Simulation summary

Formula; Case; Theory; Remark; Calculated mean energy of the second-lowest Ti d level in the gap (above the valence band edge) [eV]; Calculated bottom of the second-lowest Ti d level in the gap (above the valence band edge) [eV]; Calculated top of the second-lowest Ti d level in the gap (above the valence band edge) [eV]; Filling of the second-lowest Ti d level in the gap [%]; Share on Ti of the second-lowest Ti d level in the gap [%]
4H polytype of SiC (P6₃mc) with titanium substituted for 2.78% of its carbon atoms (1.3×10²¹ dopants per cm³); periodic neutral impurity centers of C1h symmetry, pseudo-cubic site with a first shell of 4 Si, pristine r2SCAN lattice vectors, non-SOC calculation; LAK on r2SCAN geometries; not checked against measurements; 2.02; 1.82; 2.13; 100; 48